Crystal; Case; Method; Remark; Isotropic ⁹¹Zr hyperfine coupling a [MHz]
m-zirconium(IV) oxide; (Ga_Zr + V_O) complex, charge -2, spin 1/2, on the O site with 3 Zr at a mean 2.09 Å, about C1 symmetry, nucleus: Zr with 6 O at 2.11 to 2.26 Å, with the most spin; DD-PBE0 on HSE06 geometries; "hardly checked against measurements for such a metal; much of the isotropic part may be the PAW potential's error; the isotropic part is numerically unsure by about 3 MHz; the orbital term is left out, and may be large; the isotropic part lacks core polarization"; 66.3